Simulation summary

We ran DFT-PBEsol on Al2S2Se (space group I4_1md, tetragonal) and found that its elastic-constant Debye temperature TD is 305.4 K.